Calculated properties

compound & symmetry & system & method & remark & result \\
\hline
K interstitial in a-ZrO$_{2}$ & - & charge q = +1, E$_{F}$ − E$_{VBM}$ = E$_{g}$/2, mean of the per-cell minimum-energy sites & HSE06 on r²SCAN geometries & not checked against measurements; a learned potential made the glass & solution energy (atomic K reference) -2.20 eV \\
OH-containing amorphous SiO$_{2}$ (OH/Si molar ratio 1/6, cell composition Si$_{36}$O$_{75}$H$_{6}$) & - & one HCl molecule, site of lowest insertion energy in one supercell, nearest atom of the unperturbed glass 2.8 Å from its center, tightest contact H–O 1.86 Å & PBE0-D3(BJ) on r²SCAN+rVV10 geometries & not checked against measurements; the glass is a bond-switching model & solution energy E$_{sol}$ (gas-phase reference, negative = bound) -0.46 eV \\
Al interstitial in a-Ta$_{2}$O$_{5}$ & - & charge q = +3, E$_{F}$ − E$_{VBM}$ = E$_{g}$/2, mean of the per-cell minimum-energy sites & r²SCAN+rVV10 on r²SCAN geometries & not checked against measurements; a learned potential made the glass & solution energy with bulk aluminum as the reference state -5.60 eV; solution energy (atomic Al reference) -9.33 eV \\
orthorhombic nickel monosilicide (NiSi) & Pnma, #62 & H bound to the Ni vacancy, H neighboring 1 Ni and 1 Si, vacancy creation included, reference states: H$_{2}$(g) for added H, elemental nickel for removed Ni & RPBE on rescaled r²SCAN geometries & not checked against measurements & E$_{sol}$ (no ZPE) 2.71 eV; zero-point-corrected dissolution energy (zero-point term from r²SCAN) 2.76 eV \\
AlN glass & - & one He atom, site of lowest insertion energy in one supercell, nearest atom of the unperturbed glass 2.1 Å from its center, tightest contact He–Al 2.53 Å & r²SCAN on r²SCAN+rVV10 geometries & not checked against measurements; a learned potential made the glass; bonds of the glass change & solution energy E$_{sol}$ (gas-phase reference, negative = bound) 0.45 eV \\
cubic Mo$_{3}$Al & Pm$\bar{3}$n, #223 & H bound to the Mo vacancy, H neighboring 3 Mo and 1 Al, vacancy creation included, reference states: H$_{2}$(g) for added H, elemental molybdenum for removed Mo & r²SCAN+rVV10 on rescaled r²SCAN geometries & not checked against measurements & E$_{sol}$ (no ZPE) 3.05 eV; zero-point-corrected dissolution energy (zero-point term from r²SCAN) 3.11 eV \\
Ru interstitial in a-Si$_{4}$O$_{5}$N$_{2}$ & - & q = 0, average of the lowest-energy sites of the cells & DD-PBE0 on r²SCAN geometries & not checked against measurements; a learned potential made the glass & solution energy (atomic Ru reference) -2.41 eV \\
Mg interstitial in a-Ta$_{36}$Si$_{14}$N$_{50}$ & - & initially placed in the largest voids and relaxed, averaged over sites & PBEsol on r²SCAN geometries & not checked against measurements; a learned potential made the glass; the glass settled further at some sites & solution energy with bulk magnesium as the reference state -1.01 eV \\